monolayer WSSe stacked on monolayer ZrSSe / r²SCAN+rVV10 / binding energy: 15.9 meV/Å² / spacing: 3.51 Å / interface dipole: -0.111 eV